DFT results

## cubic HfO₂(110) on a NiWO₄(120) substrate
r²SCAN+rVV10 results
work of separation: 2.03 J/m2
shortest film–substrate distance: 1.84 Å
interfacial dipole shift: -1.40 eV

## SrSnO₃(010) on a Sr₂TiO₄(001) substrate
r²SCAN+rVV10 results
work of separation: 2.88 J/m2
shortest film–substrate distance: 2.09 Å
interfacial dipole shift: 2.28 eV

## Ni₃Sn₄(100) deposited on InGaO₃(101̄2)
r²SCAN+rVV10 with HSE06 band edges results
remark: this method failed a lab check: a barrier's change between two metals on one substrate
n-type Schottky barrier height: 0.0577 eV
p-type Schottky barrier height: 3.24 eV

## vertical HfS₂/PtTe₂ heterostructure of monolayers
r²SCAN+rVV10 results
remark: unreliable, as it has next to no gap
binding energy per unit area: 14.8 meV/Å^2
van der Waals gap: 3.49 Å
dipole-induced potential step at the interface: 0.265 eV

## Sc2O3 (R-3c)
G0W0 from r²SCAN results
minimum vertical band gap from one-shot GW with spin-orbit coupling: 6.96 eV
calculated minimum direct gap minus fundamental gap from G0W0 with spin-orbit coupling: 0.15 eV

## amorphous HfO₂/Ni interface
r²SCAN results
remark: a learned potential made the glass; this method failed a lab check: effective work function on HfO₂
EWF: 4.21 eV

## Ru(101̄1) on an Ag(111) substrate
r²SCAN+rVV10 results
work of separation: 3.13 J/m2
shortest film–substrate distance: 2.69 Å
work function difference (Ru minus Ag): 0.605 eV

## LiF(100)/Sc₂O₃(110) heterojunction
r²SCAN+rVV10 with HSE06 band edges results
valence band offset (LiF relative to Sc₂O₃): -2.97 eV
conduction band offset (LiF relative to Sc₂O₃): 3.19 eV

## Be on BAs(110)
r²SCAN results
interface energy: 1.82 J/m2

## PdSi(111) on a CaO(100) substrate, lattice match 2
r²SCAN+rVV10 results
shortest film–substrate distance: 1.74 Å
interfacial dipole shift: 3.22 eV

## 1L SnS₂/Ag(111) interface
r²SCAN+rVV10 results
rigid work of separation: 0.902 J/m2
equilibrium interlayer distance d_eq: 2.39 Å
WF of the contact: 4.50 eV
vacuum level shift on adding the 2D layer: 0.564 eV

## BaTe(100)/Rb₂Te(111) heterojunction
r²SCAN+rVV10 with HSE06 band edges results
valence band offset (BaTe relative to Rb₂Te): 0.140 eV
conduction band offset (BaTe relative to Rb₂Te): -0.337 eV